Computed values

When bcc Pd is calculated with r²SCAN, the lattice constant a is 3.113 Å, the density is 11.72 g/cm³, the mean distance to the nearest neighbour is 2.696 Å and the shortest distance from Pd to another atom is 2.696 Å. When Pd (Fm-3m) is measured, the density is 12 g/cm³ (at STP).